Calculated properties

Ag (Fm3̄m, cubic) by PBEsol → orientationally averaged unscreened plasma frequency 9.213 eV, direction-averaged ρλ 8.338 10⁻¹⁶ Ω m²; vs lab value: plasma energy = 9.1 eV (Drude model parameter)